Simulation summary

Q: What does r2SCAN+rVV10 give for a surface Al atom (bonded to 8 Al, and to O of the adsorbate; 0.3 Å above the adsorbate-free surface's top heavy atom) beside intact adsorbed acetylacetone (enol) on pristine Al(111) (adsorbed at an areal density of 0.91/nm²)?
A: The shortest bond length Al-Al is 2.78 Å, the longest bond length Al-Al is 3.01 Å and the bond length Al-O (to the adsorbate) is 1.81 Å.